DFT (PBEsol) gives orthorhombic MgCdZn2O4 (Amm2, #38) a maximum first-shell bond length around cadmium of 2.224 Å.

DFT (PBE) gives orthorhombic CdZn11 (Pmm2, #25) (biaxial ε∥ = +0.5%, (100) plane) a maximum first-shell bond length around cadmium of 2.995 Å.

DFT (PBE) predicts that orthorhombic CdHgS2 (Pmm2, #25) has a maximum first-shell bond length around cadmium of 2.573 Å.

DFT (r2SCAN) predicts that Cd3ZnS4 (Cm) (-1.2% uniaxial strain along [100]) has a maximum first-shell bond length around cadmium of 2.571 Å and a mean transverse strain ε_trans of 0.433 %.

DFT (PBEsol) predicts that MgCdF4 (Cmmm) (+1% biaxial strain in the (001) plane) has a maximum first-shell bond length around cadmium of 2.253 Å and a lattice strain Δd/d0 of the (001) planes of -0.887 %.

DFT (PBE) predicts that orthorhombic CaCdZn (Ima2, #46) (biaxial ε∥ = -3%, (001) plane) has a maximum first-shell bond length around cadmium of 3.497 Å and a lattice strain Δd/d0 of the (001) planes of 2.223 %.

DFT (r2SCAN) gives monoclinic Mg3CdZn4O8 (Pm, #6) (biaxial ε∥ = +1.2%, (001) plane) a maximum first-shell bond length around cadmium of 2.242 Å and a lattice strain Δd/d0 of the (001) planes of -1.348 %.